DFT results

PBE gives Co4Si3Ge [R3] a maximum phonon frequency at Γ (simulation cell) of 407.6 cm-1 and a mixing enthalpy with respect to P213 CoSi and P213 CoGe of 19.60 meV per atom.
PBEsol gives In$_{2}$GaAlO$_{6}$ (indium gallium aluminum oxide) [Cm] a maximum phonon frequency at Γ (simulation cell) of 746.4 cm-1.
r2SCAN gives Rb$_{2}$TeBr$_{6}$ [Fm$\bar{3}$m] a maximum phonon frequency at Γ (simulation cell) of 191.2 cm-1.
LDA gives AlAs (aluminum arsenide) [C2/m] a maximum phonon frequency at Γ (simulation cell) of 401.6 cm-1.
PBEsol gives Pb$_{2}$TeSe [P4/mmm] a maximum phonon frequency at Γ (simulation cell) of 101.1 cm-1.
PET-OMAD-S+D3(BJ) (machine-learned potential) gives Cd$_{3}$SeS$_{2}$ [Imm2] a maximum phonon frequency at Γ (simulation cell) of 296.1 cm-1 and a mixing enthalpy with respect to F$\bar{4}$3m CdSe and F$\bar{4}$3m CdS of 2.331 meV per atom.
PBEsol predicts that GaAlNi$_{2}$Na$_{4}$F$_{14}$ [C2/m] (remark: not the ground state) has a maximum phonon frequency at Γ (simulation cell) of 614.8 cm-1, a highest spin moment of any atom of 1.644 Bohr magnetons and a mixing enthalpy with respect to Imma Na$_{2}$NiAlF$_{7}$ and Imma Na$_{2}$NiGaF$_{7}$ of -0.093 meV per atom.
GFN1-xTB (tight binding) predicts that a sheet of Zr2TiSe6 has a maximum phonon frequency at Γ (simulation cell) of 237.4 cm-1.
PET-OMAD-S (machine-learned potential) predicts that zincblende SiSn has a maximum phonon frequency at Γ (simulation cell) of 346.8 cm-1.
PBE predicts that MgZnO$_{2}$ (magnesium zinc oxide) [P$\bar{4}$m2] has a maximum phonon frequency at Γ (simulation cell) of 517.5 cm-1 and a mixing enthalpy with respect to F$\bar{4}$3m ZnO and F$\bar{4}$3m MgO of -13.71 meV per atom.
PET-OMAD-S (machine-learned potential) predicts that ZnCdGe2As4 [I-4] has a maximum phonon frequency at Γ (simulation cell) of 261.6 cm-1 and a mixing enthalpy with respect to I$\bar{4}$2d CdGeAs$_{2}$ and I$\bar{4}$2d ZnGeAs$_{2}$ of 7.514 meV per atom.
PBEsol predicts that RePbBaNaO$_{6}$ [F$\bar{4}$3m] has a maximum phonon frequency at Γ (simulation cell) of 836.3 cm-1.
PBEsol gives SnTiSrBaO$_{6}$ [I$\bar{4}$] a maximum phonon frequency at Γ (simulation cell) of 769.0 cm-1.
SevenNet-0 (machine-learned potential) predicts that GaAs (gallium arsenide) has a maximum phonon frequency at Γ (simulation cell) of 217.2 cm-1.
PET-OMat-S (machine-learned potential) predicts that an atomically thin sheet of HfTiS$_{6}$ (hafnium titanium sulfide) has a maximum phonon frequency at Γ (simulation cell) of 547.8 cm-1 and a mixing energy relative to isostructural HfS$_{3}$ and TiS$_{3}$ sheets of 12.05 meV per atom.
MACE-MPA-0+D3(BJ) (machine-learned potential) predicts that hexagonal Li$_{3}$Sb [P6$_{3}$/mmc] has a maximum phonon frequency at Γ (simulation cell) of 426.9 cm-1.
PBEsol predicts that AlB3P4 [P-43m] has a maximum phonon frequency at Γ (simulation cell) of 697.8 cm-1 and a mixing enthalpy with respect to F$\bar{4}$3m BP and F$\bar{4}$3m AlP of 258.5 meV per atom.
rev-vdW-DF2 predicts that Zn$_{4}$SeS$_{3}$ [P$\bar{4}$3m] has a maximum phonon frequency at Γ (simulation cell) of 304.8 cm-1 and a mixing enthalpy with respect to F$\bar{4}$3m ZnS and F$\bar{4}$3m ZnSe of 4.600 meV per atom.
PET-MAD-S 1.6 (machine-learned potential) predicts that Ba$_{3}$SrS$_{4}$ (barium strontium sulfide) [Pm$\bar{3}$m] has a maximum phonon frequency at Γ (simulation cell) of 194.6 cm-1 and a mixing enthalpy with respect to Fm$\bar{3}$m SrS and Fm$\bar{3}$m BaS of 25.41 meV per atom.
SevenNet-l3i5 (machine-learned potential) predicts that Mn$_{9}$Ag$_{2}$IrN$_{3}$ (manganese silver iridium nitride) [P$\bar{3}$m1] has a maximum phonon frequency at Γ (simulation cell) of 643.2 cm-1 and a mixing enthalpy with respect to Pm$\bar{3}$m Mn$_{3}$IrN and Pm$\bar{3}$m Mn$_{3}$AgN of -2.208 meV per atom.
r2SCAN predicts that BaSrTi2O6 [R3m] has a maximum phonon frequency at Γ (simulation cell) of 804.9 cm-1.
GFN1-xTB (tight binding) predicts that SnSi$_{7}$ (tin silicide) [P$\bar{4}$3m] has a maximum phonon frequency at Γ (simulation cell) of 445.7 cm-1 and an alloy formation energy referenced to the Fd$\bar{3}$m phases of silicon and tin of 32.48 meV per atom.
r2SCAN predicts that Cd$_{3}$S$_{2}$Te [I$\bar{4}$m2] has a maximum phonon frequency at Γ (simulation cell) of 275.3 cm-1.
r2SCAN predicts that Li$_{4}$Cl$_{3}$F [Pm$\bar{3}$m] has a maximum phonon frequency at Γ (simulation cell) of 337.5 cm-1.
r2SCAN predicts that CuAu-ordered GaInSb$_{2}$ has a maximum phonon frequency at Γ (simulation cell) of 201.0 cm-1 and a mixing enthalpy with respect to F$\bar{4}$3m InSb and F$\bar{4}$3m GaSb of 18.79 meV per atom.
PBEsol gives ScAlN$_{2}$ (scandium aluminum nitride) [Pmm2] a maximum phonon frequency at Γ (simulation cell) of 755.9 cm-1.
PBEsol gives HfSnO4 [Cmmm] a maximum phonon frequency at Γ (simulation cell) of 761.5 cm-1.
PBE predicts that Hg4TeSe3 [P-43m] has a maximum phonon frequency at Γ (simulation cell) of 148.0 cm-1 and a mixing enthalpy with respect to F$\bar{4}$3m HgSe and F$\bar{4}$3m HgTe of 8.234 meV per atom.
MACE-MPA-0 (machine-learned potential) predicts that In4Sb3As [P-43m] has a maximum phonon frequency at Γ (simulation cell) of 188.2 cm-1 and a mixing enthalpy with respect to F$\bar{4}$3m InSb and F$\bar{4}$3m InAs of 9.430 meV per atom.
SevenNet-l3i5+D3(BJ) (machine-learned potential) predicts that InBiSTe$_{2}$ [Cm] has a maximum phonon frequency at Γ (simulation cell) of 176.9 cm-1.
r2SCAN predicts that an atomically thin sheet of Al$_{3}$GaN$_{4}$ (aluminum gallium nitride) has a maximum phonon frequency at Γ (simulation cell) of 898.0 cm-1.
PET-OMAD-S (machine-learned potential) predicts that GaBAl$_{6}$N$_{8}$ [Cm] has a maximum phonon frequency at Γ (simulation cell) of 909.6 cm-1.